Computed values

rev-vdW-DF2//r2SCAN+rVV10 predicts that the reaction Ru(dmpd)* + H2 → RuH(dmpd)* + H* (with that H on an atom that held the fragment) on amorphous TiO2 with 4.1 OH per nm², carrying the product of O-H* + Ru(dmpd)2 → O-Ru(dmpd)* + Hdmpd (1.46 nm² cell) (remark: not checked against measurements; one patch of a glass that a learned potential made; the precursor's own reaction is doubtful) has an activation barrier relative to the adsorbed state of 0.55 eV, an E_TS relative to the separated reactants of 0.18 eV and an energy change of reaction from isolated reactants to adsorbed products of -0.52 eV.

ωB97M-V//r2SCAN+rVV10 predicts that the reaction O-H* + HfCp(NMe2)3 → O-Hf(NMe2)3* + CpH (HfCp(NMe2)3 = (cyclopentadienyl)tris(dimethylamido)hafnium) on (-111) facet of monoclinic HfO2 bearing 2.3 terminal and 2.3 bridging hydroxyl (OH) groups per square nanometer (1.31 nm² surface unit cell) (remark: r2SCAN+rVV10 missed its lab check on barriers; a lower path may exist) has an activation barrier relative to the adsorbed state of 1.07 eV and an E_TS relative to the separated reactants of -0.57 eV.

RPBE//r2SCAN+rVV10 predicts that the reaction aniline → C6H6N* + H* (by C-H scission, on the surface's metal atoms) on bare cubic TaN(100), distorted (1.54 nm² surface unit cell) (remark: r2SCAN+rVV10 missed its lab check on barriers; a structure isn't fully relaxed; its electronic state is in doubt; the ideal slab's distortion is peculiar to this cell) has an activation barrier relative to the adsorbed state of 1.10 eV and an E_TS relative to the separated reactants of 0.84 eV.

r2SCAN+rVV10 gives the reaction Ru(EtCp)* + H2 → RuH* + EtCpH on hydroxylated monoclinic ZrO2(-111), with 4.5 bridging OH per nm², carrying the product of O-H* + Ru(EtCp)(dmpd) → O-Ru(EtCp)* + Hdmpd (1.33 nm² surface unit cell) (remark: not checked against measurements; a barrierless path may exist; from a constrained structure, not a true saddle; includes a rearrangement of the surface) an activation barrier relative to the adsorbed state of 0.16 eV.

rev-vdW-DF2//r2SCAN+rVV10 predicts that the reaction CoCp(CO)2 → C7H4CoO2* + H* (by C-H scission; CoCp(CO)2 = dicarbonyl(cyclopentadienyl)cobalt) on bare Cu(111) surface (0.88 nm² surface unit cell) (remark: r2SCAN+rVV10 missed its lab check on barriers; a structure isn't fully relaxed) has an activation barrier relative to the adsorbed state of 1.31 eV.

rev-vdW-DF2//r2SCAN+rVV10 gives the reaction LaCp3 → C15H14La* + H* (by C-H scission, with the H going to the surface's N; LaCp3 = tris(cyclopentadienyl)lanthanum) on bare TiN(100) surface (1.16 nm² surface unit cell) (remark: r2SCAN+rVV10 missed its lab check on barriers) an activation barrier relative to the adsorbed state of 0.82 eV and an E_TS relative to the separated reactants of -0.20 eV.

optB88-vdW//r2SCAN+rVV10 predicts that the reaction RuH(dmpd)* + H2 → RuH2* + Hdmpd on Si(100)-(2×1), with one H on each dimer atom, carrying the product of Si-H* + Ru(dmpd)2 → Si-Ru(dmpd)* + Hdmpd (with further changes of bonds) (1.18 nm² surface unit cell) (remark: not checked against measurements; a higher saddle may lie on the way; includes a rearrangement of the surface; other bonds change too; the precursor's own reaction is doubtful) has an activation barrier relative to the adsorbed state of 0.98 eV.

r2SCAN+rVV10 predicts that the reaction MoCl5 → MoCl4* + Cl* at a full inhibitor layer of FC6H4NH2 (bound by FC6H4NH2 → C6H5NF* + ½ H2; 2.6 per nm²), less one molecule per cell, on bare Mo(110) (1.54 nm² cell) (remark: not checked against measurements; its electronic state is in doubt) has an activation barrier relative to the adsorbed state of 0.13 eV.

rev-vdW-DF2//r2SCAN+rVV10 predicts that the reaction Mo(PhEt)2 → Mo(PhEt)* + PhEt (Mo(PhEt)2 = bis(ethylbenzene)molybdenum) on amorphous WO3 with 4.1 OH/nm² (model of the native oxide on W) (1.46 nm² surface unit cell) (remark: r2SCAN+rVV10 missed its lab check on barriers; a lower path may exist; an electron probably moves on adsorption; from a constrained structure, not a true saddle; its electronic state is in doubt; one patch of a glass that a learned potential made; the adsorbed molecule is an ion) has an activation barrier relative to the adsorbed state of 1.02 eV.

rev-vdW-DF2//r2SCAN+rVV10 predicts that the reaction Ru(chd)(CO)2* + H2 → Ru(chd)(CO)(H2)* + CO on amorphous MoO3 with 4.1 OH per nm² (a model of molybdenum's native oxide), carrying the product of Ru(chd)(CO)3 → Ru(chd)(CO)2* + CO (1.46 nm² surface unit cell) (remark: not checked against measurements; an approximate top, which may be no true saddle; one patch of a glass that a learned potential made; the precursor's own reaction is doubtful) has an activation barrier relative to the adsorbed state of 1.47 eV and an E_TS relative to the separated reactants of 1.42 eV.

HSE06-D3(BJ)//r2SCAN+rVV10 gives the reaction [C4H10O3Si]H* + MoCl5 → [C4H10O3Si]MoCl4* + HCl at a full inhibitor layer of butyltrihydroxysilane (bound by Si(nBu)(OH)3 + NH2* → SiC4H11O3* + NH3; 3.4 per nm²) on amorphous Si3N4, surface groups: 4.3 NH2/nm² + 4.3 NH/nm² (1.16 nm² surface unit cell) (remark: not checked against measurements; from a constrained structure, not a true saddle; its edge-sharing tetrahedra may be unusually reactive; its electronic state is in doubt; one patch of a glass that a learned potential made; the slab has a lower form) an activation barrier relative to the adsorbed state of 1.03 eV.

r2SCAN+rVV10 gives the reaction Ru(EtCp)2 → C14H17Ru* + H* (by C-H scission, on the surface's metal atoms; Ru(EtCp)2 = bis(ethylcyclopentadienyl)ruthenium) on 0.50 ML O/W(110) in the (2×1) phase (3-fold hollow sites) (1.13 nm² surface unit cell) (remark: this method missed its lab check on barriers) an activation barrier relative to the adsorbed state of 0.55 eV and an E_TS relative to the separated reactants of -0.49 eV.